GGA-PBEsol run on alpha-cristobalite SiO2 (101) surface carrying 4.9 × 10¹⁴ single silanols/cm², band of the O-H stretch of hydrogen-bonded OH bonded to Si (the lower in wavenumber of 2 such; one mode per cell) at the reacting site after the step O-HfCl3* + glycol → O-HfCl2(OCH2CH2OH)* + HCl (earlier: HfCl4 binds at O-H and loses Cl as HCl), 1.6 nm² surface cell (remark: not checked against measurements; another conformer than in r2SCAN+rVV10; the product may have lower forms) finished: infrared intensity (per cell, field normal to the surface) = 280 km/mol